First-principles data

Formula, System, Method, Remark, Result
(101)-oriented alpha-cristobalite SiO2 with 4.9 Q3 Si-OH surface sites per nm², "band of the O-H stretch of hydrogen-bonded OH bonded to Si (one mode per cell) at the reacting site after the step In-O-H* + HfCl4 → In-O-HfCl3* + HCl (earlier: InMe3 binds at O-H and loses Me as CH4, then H2O replaces the grafted group's Me with OH, releasing CH4 (twice)), 1.6 nm² per periodic cell", rev-vdW-DF2, such values missed their lab check in r2SCAN+rVV10; the product may have lower forms, vibrational frequency in the harmonic approximation 3125 1/cm
β-Si3N4(0001) surface terminated with 6.0 NH2 and 6.0 NH per nm², "loss peak (mostly the scissor of NH2 bonded to Si) in the infrared difference spectrum (after less before, reacting groups only, field normal to the surface, 20 cm-1 line width) of the step N-H* + N-Hf(NH2)3* → (N)2Hf(NH2)2* + NH3 (earlier: HfCl4 binds at N-H and loses Cl as HCl, then NH3 replaces the grafted group's Cl with NH2, releasing HCl (three times)), 1.5 nm² per periodic cell", r2SCAN+rVV10, such values missed their lab check in r2SCAN+rVV10; the product may have lower forms, vibrational frequency in the harmonic approximation 1576 1/cm
a-InGaZnO4 terminated by OH at an areal density of 6.9 nm⁻², "band of the C-C stretch of CH3 bonded to C (one mode per cell) at the reacting site before the step O-H* + O-ZnEt* → (O)2Zn* + C2H6 (earlier: ZnEt2 binds at O-H and loses Et as C2H6), 1.2 nm² per periodic cell", r2SCAN+rVV10, "such values missed their lab check in r2SCAN+rVV10; one small patch, and a learned potential made the glass", vibrational frequency in the harmonic approximation 1016 1/cm; harmonic vibrational frequency upon H-to-D isotopic substitution 887 1/cm